DFT results

Q: What does r2SCANh give for SrHSeBr (P63mc)?
A: The V/N is 28.0 Å^3/atom.

Q: What does r2SCAN give for silicon carbide (SiC) (P3m1) (-1% uniaxial strain along [1-100])?
A: The hole effective mass (harmonic mean over directions) is 0.621 m_0, the median optical transition energy is 8.050 eV, the strain-induced change in total energy is 1.656 meV/atom and the uniaxial tensile stress (negative in compression) is -5.064 GPa.
In experiments on SiC (6H, P63mc), the hole mass is 1 m_e (p-type, Hall measurements).

Task: estimate the SOGGA result for MgZnLa$_{2}$In$_{2}$ (Immm).
Answer: formation energy -0.34 eV atom⁻¹

Q: What does BEEF-vdW give for Pu$_{2}$InSi (P4/mmm) (remark: not the ground state)?
A: The calculated band gap is 0.00 eV.

Q: What does PBEsol give for NaCl-type gallium(II) telluride?
A: The average DOS within approximately ±0.2 eV of the Fermi level is 0.377 states/eV per atom and the average Fermi velocity is 12.02 10⁵ m/s.

Task: estimate the SevenNet-l3i5 (machine-learned potential) result for Ag2Al (Cmmm) (+1% uniaxial strain along [010], other dimensions held).
Answer: strain-induced change in total energy 0.583 meV/atom and uniaxial tensile stress (negative in compression) 1.074 GPa

Q: What does PBEsol give for Cd$_{3}$Ga$_{3}$Si$_{2}$SbO$_{14}$ (P321)?
A: The calculated minimum direct band gap is 2.261 eV.

Task: estimate the HSE06 result for Pd$_{2}$CoSn (F-43m) (remark: doubtful: it includes the strain energy of another functional's geometry).
Answer: formation energy -0.50 eV atom⁻¹

Q: What does SOGGA11 give for FeCoZn (P3m1)?
A: The average DOS within approximately ±0.2 eV of the Fermi level is 1.000 states/eV per atom, the near-E$_{F}$ spin polarization is -56.55 % and the largest local magnetic moment (spin contribution) is 2.402 Bohr magnetons.

Q: What does r2SCAN give for La$_{3}$ScSb$_{5}$ (P6$_{3}$/mcm) (remark: doubtful: it includes the strain energy of another functional's geometry)?
A: The formation energy is -1.25 eV atom⁻¹.

Q: What does MACE-MPA-0 (machine-learned potential) give for TaNbInSi (P-3m1) (remark: without LO-TO splitting)?
A: The highest-frequency Γ mode without LO–TO splitting is 387 cm^-1.

Task: estimate the HSE06 result for Sc$_{2}$HfZr$_{3}$Zn$_{6}$ (I4mm) (+2% biaxial strain in the (001) plane, other dimensions held).
Answer: average DOS within approximately ±0.4 eV of the Fermi level 0.506 states/eV per atom